Calculated properties

bare TiN(100), reaction MoCl5 → MoCl4* + Cl* at a full inhibitor layer of p-toluidine (bound by toluidine → C7H8N* + ½ H2; 5.6 per nm²), less one molecule per cell,, 1.78 nm² cell by r2SCAN+rVV10 (remark: not checked against measurements; from a constrained structure, not a true saddle; the top may be a constrained point on the way into the layer) -> transition-state energy (relative to the separated reactants) 0.83 eV, shift of the transition-state energy by the inhibitor (inhibited less uninhibited surface, each at its best site) 6.46 eV
bare W(110) surface, tris(methylcyclopentadienyl)yttrium adsorbed on a full inhibitor layer of (dimethylamino)trimethylsilane (bound by SiMe3(NMe2) → SiC5H14N* + ½ H2; 2.0 per nm²), 10 Pa gas pressure, 1.48 nm² cell by transition-state theory on optB88-vdW//r2SCAN+rVV10 (remark: not checked against measurements; with estimated vibrations) -> log10 of the equilibrium fractional coverage by the intact molecule, ignoring reactions (250 °C) -4.5
amorphous SiO2 with 4.1 OH per nm², carrying the product of O-H* + Ru(acac)2(CO)2 → O-Ru(acac)(CO)2* + Hacac, reaction Ru(acac)(CO)2* + H2 → RuH(CO)2* + Hacac, 10 Pa gas pressure, 1.45 nm² cell by transition-state theory on rev-vdW-DF2//r2SCAN+rVV10 (remark: not checked against measurements; one patch of a glass that a learned potential made; the precursor's own reaction is doubtful; the slab has a lower form) -> Arrhenius activation energy of the reaction from the adsorbed state (250 °C) 0.75 eV, log10 of the rate constant of the reaction from the adsorbed state in s⁻¹ (250 °C) 5.0, log10 of the reverse rate constant in s⁻¹ (250 °C) 4.3, Arrhenius activation energy of desorption of the gaseous product (250 °C) 1.38 eV, log10 of the rate constant of desorption of the gaseous product in s⁻¹ (250 °C) 5.1, log10 of the reaction probability per collision (250 °C) -5.2
bare Cu(111) surface, bis(ethylcyclopentadienyl)ruthenium adsorbed on a full inhibitor layer of 1-hexene (bound by BuCHCH2 → C6H11* + ½ H2; 2.7 per nm²), less one molecule per cell,, simulation cell cross-section 1.48 nm² by transition-state theory on optB88-vdW//r2SCAN+rVV10 (remark: not checked against measurements; the inhibitors move aside, over an unknown barrier; with estimated vibrations) -> Arrhenius activation energy of molecular desorption (250 °C) 1.30 eV, log10 of the rate constant of molecular desorption in s⁻¹ (150 °C) 2.7, log10 of the rate constant of molecular desorption in s⁻¹ (250 °C) 5.7, log10 of the rate constant of molecular desorption in s⁻¹ (350 °C) 7.7
bare Ru(10-10) surface, reaction Ru(EtCp)2 → Ru(EtCp)* + EtCp* (Ru(EtCp)2 = bis(ethylcyclopentadienyl)ruthenium), 10 Pa gas pressure, 0.92 nm² cell by transition-state theory on rev-vdW-DF2//r2SCAN+rVV10 (remark: this method missed its lab check on sticking probabilities; a higher saddle may lie on the way; crowded by its periodic images; its electronic state is in doubt; r2SCAN+rVV10's magnetism here may be an artefact; the adsorbed molecule has a nearly broken bond; the product can fall back, so it assumes a further step that takes 1 s; the saddle may be that of another motion; with estimated vibrations) -> log10 of the net rate per site in s⁻¹, ignoring competing reactions (150 °C) 1.6, log10 of the net rate per site in s⁻¹, ignoring competing reactions (250 °C) 1.3, log10 of the net rate per site in s⁻¹, ignoring competing reactions (350 °C) 1.1, log10 of the net rate per site in s⁻¹, ignoring competing reactions (450 °C) 1.0
amorphous HfO2 with 6.7 OH per nm², reaction [C8H17O3P]H* + Hf(NMe2)4 → [C8H17O3P]Hf(NMe2)3* + HNMe2 (Hf(NMe2)4 = tetrakis(dimethylamido)hafnium) at a full inhibitor layer of octylphosphonic acid (bound by OctPO3H2 + OH* → PC8H17O3* + H* + H2O; 5.0 per nm²), less one molecule per cell,, 1.19 nm² cell by rev-vdW-DF2//r2SCAN+rVV10 (remark: not checked against measurements; from a constrained structure, not a true saddle; one patch of a glass that a learned potential made; the reference layer relaxed to a lower form) -> transition-state energy (relative to the separated reactants) 4.10 eV, activation barrier (from the adsorbed state) 4.77 eV
amorphous Al2O3 surface bearing 7.2 OH groups per nm², reaction MoF6 → MoF5* + F* at a full inhibitor layer of ethanol (bound by EtOH + OH* → C2H5O* + H2O; 5.4 per nm²), simulation cell cross-section 1.11 nm² by r2SCAN+rVV10 (remark: not checked against measurements; one patch of a glass that a learned potential made; the slab has a lower form) -> shift of the transition-state energy by the inhibitor (inhibited less uninhibited surface, each at its best site) 1.17 eV
Si(100)-(2×1) surface with one NH2 and one H per dimer and all NH2 groups aligned on one side of the row, reaction [C4H9S]* + Hf(NMe2)4 → NMe2* + [C4H9S]Hf(NMe2)3 (Hf(NMe2)4 = tetrakis(dimethylamido)hafnium) at a full inhibitor layer of butanethiol (bound by BuSH + NH2* → C4H9S* + NH3; 3.4 per nm²), simulation cell cross-section 1.18 nm² by ωB97M-V//r2SCAN+rVV10 (remark: not checked against measurements) -> transition-state energy (relative to the separated reactants) 1.27 eV, activation barrier (from the adsorbed state) 2.02 eV, reaction energy (from the separated reactants to the adsorbed products) -1.09 eV, reaction energy (from the separated reactants to the separated products) 0.03 eV
clean NiAl(110), reaction HfCp(NMe2)3 → C11H22HfN3* + H* (by C-H scission; HfCp(NMe2)3 = (cyclopentadienyl)tris(dimethylamido)hafnium), simulation cell cross-section 0.92 nm² by rev-vdW-DF2//r2SCAN+rVV10 (remark: r2SCAN+rVV10 missed its lab check on barriers; crowded by its periodic images) -> activation barrier (from the adsorbed state) 1.26 eV